| Formula | Space group | Case | Method | Atomic volume [A^3/atom] |
|---|---|---|---|---|
| CaLaCu2Si4 | Amm2 | - | PET-OMat-S (machine-learned potential) | 18.3 |
| Cd2ZnS2Te | P3m1 | -0.75% [1-100] uniaxial strain | Stillinger-Weber (force field) | 25.7 |